crystal	symmetry	functional	E_f [eV atom⁻¹]
tetragonal CeHfO₈Si₂	I4̄m2, #119	DFT-r2SCAN	-3.36